{"compound": "La2FeNi9", "space_group": "Immm", "method": "r2SCAN", "compression modulus [GPa]": 142}